Simulation summary

formula	space group	case	method	remark	result
Ta4N3	I4/mmm	silver interstitial migration, vacancy-ordered rock-salt structure	HSE06 on r2SCAN geometries	not checked against measurements; a hybrid on so coarse a k-mesh is unreliable in a metal	migration energy in the (001) plane 4.28 eV
process HOCl + GeH2(SiH3)2 → HCl + GeH(OH)(SiH3)2 in the aqueous phase	-	undissociated molecules at 1 mol/L in pure water, no explicit solvent	ωB97M-V/C-PCM//B3LYP-D4	checked against only a few measurements	ΔG of reaction (25 °C) -257.3 kJ/mol
gaseous CHFClI	-	name: chlorofluoroiodomethane	binary-encounter-Bethe (BEB) theory on Hartree-Fock orbitals with an ωB97M-V threshold	this method missed its lab check	σ_max (total electron-impact ionization) 10.6 Å²
clean a-InGaZnO4	-	band of the antisymmetric deformation of CH3 bonded to Ga (mixed with the antisymmetric deformation of CH3 bonded to Al; 2 modes per cell) at the reacting site before the step AlMe2* → AlMe* + Me* (earlier: AlMe3 monomer dissociates at its bond to Me), 1.2 nm² cell	GGA-PBEsol	not checked against measurements; one small patch, and a learned potential made the glass; rough, from few k-points	total in-plane IR intensity per cell (both components added) 6.0 km/mol
intermediate in the gas-phase protonolysis reaction IrCl3 + N2H4 → Ir(NH2NH)Cl2 + HCl	-	triplet, whose only reacting bonds are the old H-N and the new Ir-N	PBE0-D3(BJ)//ωB97X-D3(BJ)	not checked against measurements; strong spin-orbit coupling is left out	ΔH(298 K) relative to separated reactants -73.9 kJ/mol
C	Fd-3m	Ba on C's site, charge -2, no free-carrier scattering, 1e20 defects/cm³	HSE06 (partly with r2SCAN force constants) + T-matrix and Boltzmann transport	the same calculation in r2SCAN missed its lab check on dopants that give free carriers; from a small supercell, whose images affect the defect strongly	⟨τph-def⁻¹⟩ at 4 THz (IFC perturbation only) 1.2 ns⁻¹; ⟨τph-def⁻¹⟩ at 6 THz (IFC perturbation only) 7.6 ns⁻¹; ⟨τph-def⁻¹⟩ at 8 THz (IFC perturbation only) 36 ns⁻¹; ⟨τph-def⁻¹⟩ at 12 THz (IFC perturbation only) 370 ns⁻¹; ⟨τph-def⁻¹⟩ at 16 THz (IFC perturbation only) 180 ns⁻¹; ⟨τph-def⁻¹⟩ at 24 THz (IFC perturbation only) 160 ns⁻¹
HfO2 (polar orthorhombic Pca2₁) doped with La on 6.25% of the cation sublattice and charge-balanced by vacancies on 1.56% of O sites	-	(111) film at +2% biaxial strain, one quasi-random Hf30La2O63 cell, uniform polarization reversal with oxygen crossing the cation planes, through Pbcm	r2SCAN+rVV10	not checked against measurements	switching barrier Eb 160.9 meV per formula unit; end-point energy difference of the switching path (final minus initial) at fixed dopant arrangement 0.9 meV per formula unit; ½ΔP on switching, c-axis component 69.9 μC cm⁻²; out-of-plane Ps 39.8 μC cm⁻²
Ir(111) slab with a p(2×2) array of O adatoms in threefold fcc positions (¼ monolayer)	-	Co atom (bonded to 3 C and N, and to 2 Ir of the surface) of intact adsorbed Co(CO)3(NO), coverage 0.98 per nm²	RPBE ΔSCF on r2SCAN+rVV10 geometries	its lab check passed, but had no case like this; partly dissociated, with a bond stretched by over 18%; its calibration, in a metal, may not carry over; at best metastable, as a reacted form is lower; less sure for a transition metal in a compound	Co 2p3/2 binding energy (referenced to the Fermi level, calibrated to one measured line) 779.47 eV